Computed values

Compound; Functional; Remark; Electron effective mass (mean) [m_0]; High-frequency relative permittivity (ε∞)
amorphous ternary Ga-Sn-O oxide, Ga:Sn = 1:1 by atom count; r²SCAN; "a learned potential made the glass; not checked against measurements"; 0.254; 3.95